First-principles data

EAM (force field) gives fcc elemental silver a Voigt–Reuss–Hill shear modulus of 29.86 GPa, a Hill-averaged Young's modulus of 81.77 GPa, a single-crystal elastic constant C11 of 124.8 GPa, a single-crystal elastic constant C12 of 93.82 GPa and a single-crystal elastic constant C44 of 46.27 GPa. When it is measured, the shear modulus is 30 GPa (bulk), the Young's modulus is 75 GPa (annealed), the C11 is 124 GPa (single crystal, 300 K), the C12 is 93.4 GPa (A1, single crystal, 298 K, adiabatic) and the C44 is 45.4 GPa (fcc, single crystal, 298 K, adiabatic).
SevenNet-l3i5+D3(BJ) (machine-learned potential) gives ScTaS₆ (space group Pm) a Voigt–Reuss–Hill shear modulus of 23.85 GPa, a Hill-averaged Young's modulus of 60.91 GPa and a VRH Poisson's ratio of 0.277.
PET-OMAD-S (machine-learned potential) predicts that Ta2Nb3WC6 (space group C2/m) has a Voigt–Reuss–Hill shear modulus of 134.4 GPa, a Hill-averaged Young's modulus of 350.1 GPa, a VRH Poisson's ratio of 0.302, a longitudinal wave velocity of the polycrystalline aggregate of 6.447 km s⁻¹, an aggregate shear-wave velocity V_S of 3.433 km s⁻¹ and an elastic Debye temperature θ_D of 515.4 K.
PBE+D3(BJ) predicts that ZrSnS2Se2 (space group P2/m) has a Voigt–Reuss–Hill shear modulus of 19.05 GPa, a Hill-averaged Young's modulus of 48.50 GPa and a VRH Poisson's ratio of 0.273.
PET-OMAD-S (machine-learned potential) predicts that Ba₂CaNBi (space group P4/mmm) has a Voigt–Reuss–Hill shear modulus of 30.40 GPa, a Hill-averaged Young's modulus of 72.39 GPa, a Γ-point frequency of the computational cell's topmost phonon branch of 189.9 cm⁻¹, a VRH Poisson's ratio of 0.191, a longitudinal wave velocity of the polycrystalline aggregate of 3.651 km s⁻¹ and an aggregate shear-wave velocity V_S of 2.257 km s⁻¹.
r²SCAN+D3(BJ) gives B₂SbAs (space group P4̄m2) a Voigt–Reuss–Hill shear modulus of 110.3 GPa, a Hill-averaged Young's modulus of 254.7 GPa, a formation energy referenced to the F4̄3m phases of BSb and BAs of 70.16 meV atom⁻¹, a VRH Poisson's ratio of 0.154, a longitudinal wave velocity of the polycrystalline aggregate of 6.833 km s⁻¹ and an aggregate shear-wave velocity V_S of 4.368 km s⁻¹.
SevenNet-0+D3(BJ) (machine-learned potential) gives SrPbTi₂O₆ (space group Fm3̄m) a Voigt–Reuss–Hill shear modulus of 95.90 GPa, a Hill-averaged Young's modulus of 242.9 GPa, a Γ-point frequency of the computational cell's topmost phonon branch of 808.4 cm⁻¹, a VRH Poisson's ratio of 0.267, a longitudinal wave velocity of the polycrystalline aggregate of 6.731 km s⁻¹ and an aggregate shear-wave velocity V_S of 3.797 km s⁻¹.
SevenNet-0 (machine-learned potential) predicts that Sn2SiGeO8 (space group C2) has a Voigt–Reuss–Hill shear modulus of 15.10 GPa, a Hill-averaged Young's modulus of 30.62 GPa and a Γ-point frequency of the computational cell's topmost phonon branch of 963.2 cm⁻¹.